DFT results

Compound	Case	Method	Remark	per-cell infrared absorption intensity for light polarized normal to the surface [km/mol]
α-quartz SiO$_{2}$(0001) surface with 9.7 geminal silanols/nm²	band of the Si-O stretch of OH bonded to Si (mixed with the motion of the slab's own bonds; the higher in wavenumber of 2 such; one mode per cell) at the reacting site after the step O-H* + SiMe3(NMe2) → O-SiMe3* + HNMe2, cell covering 1.4 square nanometres	r2SCAN+rVV10	not checked against measurements; the product may have lower forms	0.1